{"formula": "Mg2CdWO6", "sg": "R3", "xc": "MPB, on r2SCAN with the gap of HSE06", "shortest anomalous-dispersion wavelength λ_min of a waveguide [nm]": 682}
{"formula": "K2CuSb", "sg": "Cmcm", "xc": "HSEsol", "cell volume per atom [Å³/atom]": 31.8}
{"formula": "monoclinic Hf6PtC4", "sg": "C2/m, monoclinic", "xc": "HSE", "theoretical band gap [eV]": 0.00}
{"formula": "SbSe2", "sg": "C2/m", "xc": "r2SCAN's bands fitted to HSE06's (with spin-orbit coupling)", "band-gap energy of the bands employed, from HSE06 with spin-orbit coupling (SOC) [eV]": 1.14}
{"formula": "Cd2GeS4", "sg": "I-42m", "xc": "TASK", "theoretical band gap [eV]": 3.45}
{"formula": "monoclinic Cd2Sn2AsP3", "sg": "C2, monoclinic", "xc": "Boltzmann equation in r2SCAN+rVV10", "off-diagonal fraction κ_OD/κ_L at 300 K (BTE, r2SCAN) [%]": 0.00, "ratio of maximum to minimum directional lattice thermal conductivity at 300 K from the Boltzmann transport equation with the r2SCAN functional": 1.15, "smallest principal value of the lattice thermal conductivity tensor at 300 K from the Boltzmann transport equation with r²SCAN [W/(m·K)]": 11.12, "⟨Γ/ω⟩ (phonon BTE, r2SCAN, 300 K) [%]": 0.90, "mean phonon thermal conductivity κ_ph at 300 K calculated using r2SCAN with van der Waals corrections [W/(m·K)]": 12.0}
{"formula": "orthorhombic Sc2SiSe", "sg": "Cmcm, orthorhombic", "xc": "r2SCAN+rVV10", "phonon mean free path at which the normalized cumulative κ_L reaches 0.5 (BTE with r2SCAN, T = 300 K) [nm]": 30.5, "r2SCAN BTE 4ph share of heat-carrying phonon scattering at T = 300 K [%]": 8.4}
{"formula": "trigonal Ti6O2N", "sg": "P-31m, trigonal", "xc": "linear response in r2SCAN", "electron-phonon mass enhancement parameter λ": 0.651}
{"formula": "tetragonal ScNi4As2", "sg": "P4_2/mnm, tetragonal", "xc": "r²SCAN", "300 K resistivity of 8-nm-wide square nanowires from r2SCAN, corrected for spin-orbit interaction where applicable [uOhm cm]": 29.4, "Drude momentum relaxation time of electrons at 300 K in r2SCAN, with any spin-orbit coupling correction included [fs]": 15.7, "r2SCAN Ziman electron-phonon resistivity at 77 K, SOC-corrected where applicable [uOhm cm]": 5.36, "plasma frequency (r2SCAN, with any SOC correction) [eV]": 2.94, "relative increase in electron-phonon resistivity with temperature at 300 K in r²SCAN (spin-orbit correction included, if any) [% per K]": 0.365, "maximum-to-minimum directional resistivity ratio": 2.50}
{"formula": "orthorhombic Nb5Sn", "sg": "Cmmm, orthorhombic", "xc": "r²SCAN", "cell volume per atom [Å³/atom]": 18.5}
{"formula": "monoclinic ScOF", "sg": "P2_1/c, monoclinic", "xc": "TASK", "theoretical band gap [eV]": 5.75}
{"formula": "orthorhombic Y3As2S", "sg": "Immm, orthorhombic", "xc": "r²SCAN", "r2SCAN electron-phonon resistivity at 300 K in the lowest-resistivity direction, including any SOC correction [uOhm cm]": 16.24}
{"formula": "tetragonal ZnAl2GeN4", "sg": "I-42m, tetragonal", "xc": "Boltzmann equation in r2SCAN", "off-diagonal fraction κ_OD/κ_L at 300 K (BTE, r2SCAN) [%]": 0.23, "ratio of maximum to minimum directional lattice thermal conductivity at 300 K from the Boltzmann transport equation with the r2SCAN functional": 1.11, "smallest principal value of the lattice thermal conductivity tensor at 300 K from the Boltzmann transport equation with r²SCAN [W/(m·K)]": 73.56, "⟨Γ/ω⟩ (phonon BTE, r2SCAN, 300 K) [%]": 0.43, "directionally averaged lattice thermal conductivity κ_L at 300 K from the r2SCAN phonon BTE [W/(m·K)]": 79.04}
{"formula": "Y3Zr5O3N4", "sg": "R3m", "xc": "r²SCAN", "enthalpy of formation [eV/atom]": -2.16}
{"formula": "cubic Mg3HgTe4 (100) surface", "sg": "P-43m, cubic", "xc": "r²SCAN", "γ_surf [J/m2]": 0.46}
{"formula": "tetragonal NaBiTe2", "sg": "I4_1/amd, tetragonal", "xc": "derived from perturbation theory for the dielectric response (r2SCAN)", "greatest of the three principal refractive indices": 6.64, "⟨Z*⟩(Bi) [e]": 10.15}